We ran HSE06 on the (001) surface plane of monoclinic K2NiZr2F12·6H2O (space group P2_1/c, No. 14) (outermost layer H, subsurface 2 F, from the bulk band edges) and found that its ionization energy is 8.54 eV.
When the (41-50) surface plane of rhombohedral BaCN2 (outermost layer N, subsurface BaC (out of BaCN), a half-occupied layer of N, Ba, C, N (out of BaCN), BaC and N, from the bulk band edges) is calculated with r2SCAN, the ionization energy is 4.27 eV.
When the (11-1) surface plane of monoclinic Cu2InGaTe2Se2 (space group C2, No. 5) (outermost layer Se, subsurface Ga, from the bulk band edges) is calculated with r²SCAN+rVV10, the ionization energy is 5.04 eV.
We ran HSE06 on the (10-10) surface plane of hexagonal Ba5Ru2O10 (space group P6_3/mmc, No. 194) (outermost layer a half-occupied layer of Ba4O2, subsurface 2 O, from the bulk band edges) and found that its ionization energy is 3.95 eV.
When the (20-1) surface plane of monoclinic Zn(N3)2 (space group C2, No. 5) (outermost layer a half-occupied layer of N, subsurface N, from the bulk band edges) is calculated with r2SCAN, the ionization energy is 6.91 eV.
When the (121) surface plane of distorted antiperovskite Ca3AsN (outermost layer 4 Ca, subsurface Ca, from the bulk band edges) is calculated with r2SCAN, the ionization energy is 1.85 eV.
We ran HSE06 on the (101) surface plane of tetragonal Ga2TeSe2 (space group I4_1md, No. 109) (outermost layer a half-occupied layer of Ga, subsurface Te, from the bulk band edges) and found that its ionization energy is 6.09 eV.
When the (100) surface plane of tetragonal Sr3AlHO4 (space group I4/mcm, No. 140) (outermost layer Sr, subsurface 2 O, from the bulk band edges) is calculated with r2SCAN, the ionization energy is 4.16 eV.
We ran r2SCAN on the (110) surface plane of monoclinic SrInF5 (space group C2/c, No. 15) (outermost layer F, subsurface F and F, from the bulk band edges) and found that its ionization energy is 11.52 eV.
We ran r²SCAN+U on the (01-12) surface plane of rhombohedral Sr3NiPtO6 (space group R-3c, No. 167) (outermost layer O, subsurface SrNi, from the bulk band edges) and found that its ionization energy is 4.90 eV.
When the (021) surface of AgZn3InS5 (space group P1) (ending in AgZn3InS5 over S, from the bulk band edges) is calculated with HSE06, the ionization energy is 6.60 eV.
When the (001) surface plane of tetragonal CuMgZnF6 (space group P4_2nm, No. 102) (outermost layer CuF2, subsurface MgF2, from the bulk band edges) is calculated with HSE06, the ionization energy is 7.70 eV.
We ran r2SCAN on the (001) surface plane of monoclinic Rb2WO4 (space group C2/m, No. 12) (outermost layer O, subsurface O and Rb, from the bulk band edges) and found that its ionization energy is 6.77 eV.
When the (100) surface plane of Y2Ru2O7 pyrochlore (outermost layer a half-occupied layer of Y2Ru2, subsurface O, from the bulk band edges) is calculated with r2SCAN, the ionization energy is 3.37 eV.
When the (110) surface plane of monoclinic Ag2Ga2TeSe3 (space group C2, No. 5) (outermost layer Ag, subsurface Se, from the bulk band edges) is calculated with r²SCAN+rVV10, the ionization energy is 5.22 eV.
When the (0001) surface plane of rhombohedral La2MgVO6 (space group R-3, No. 148) (outermost layer Mg, subsurface LaO3, from the bulk band edges) is calculated with r²SCAN+U, the ionization energy is 2.37 eV.
When the (01-1) surface of Cu2WO4 (space group P-1) (ending in half a plane of Cu over O, from the bulk band edges) is calculated with HSE06, the ionization energy is 6.30 eV.
When the (121) surface plane of monoclinic Mg3VO4 (space group P2/c, No. 13) (outermost layer Mg3VO4, subsurface Mg3VO4, from the bulk band edges) is calculated with r²SCAN+U, the ionization energy is 2.48 eV.
We ran r²SCAN+rVV10 on the (010) surface plane of monoclinic CsCu2Sc3Te6 (space group C2/m, No. 12) (outermost layer CsCu2Sc3Te6, subsurface CsCu2Sc3Te6, from the bulk band edges) and found that its ionization energy is 4.33 eV.
When the (11-20) surface of CuAuGa2O4 (space group P-6m2) (ending in CuAuGa2O4 over CuAuGa2O4, from the bulk band edges) is calculated with HSE06, the ionization energy is 5.11 eV.
We ran r²SCAN+U on the (11-20) surface plane of rhombohedral La2NiMnO6 (space group R-3, No. 148) (outermost layer O, subsurface O and O, from the bulk band edges) and found that its ionization energy is 6.05 eV.
We ran HSE06 on the (111) surface of TlHgAsS3 (space group Cmce) (ending in S over TlS, from the bulk band edges) and found that its ionization energy is 5.77 eV.
When the (310) surface plane of orthorhombic YBO3 (space group Cmcm, No. 63) (outermost layer 2 B, subsurface 2 O, from the bulk band edges) is calculated with r2SCAN, the ionization energy is 6.92 eV.
We ran r²SCAN+rVV10 on the (110) surface plane of cubic K2PtBr6 (outermost layer 2 Br, subsurface K2PtBr2, from the bulk band edges) and found that its ionization energy is 6.87 eV.